* wurtzite GaN in P6<sub>3</sub>mc, No. 186, V<sub>Ga</sub>–H<sub>i</sub> center, charge -1, spin 1/2, about C1 symmetry, nucleus: Ga with 4 N at 1.93 to 1.96 Å, 1.93 Å from the atom with the most spin: r2SCAN on HSE06 geometries (remark: the isotropic part lacks core polarization; in a test radical the isotropic part was over 25% off the all-electron value) ⁶⁹Ga isotropic hyperfine coupling -99.0 MHz, axial hyperfine coupling constant b of ⁶⁹Ga (with A∥ = a + 2b) 1.16 MHz